First-principles data

With DFT (r2SCAN), we obtain for AlGa2Ir2FeTi3 in Amm2, No. 38 a computed band gap of 0.0 eV.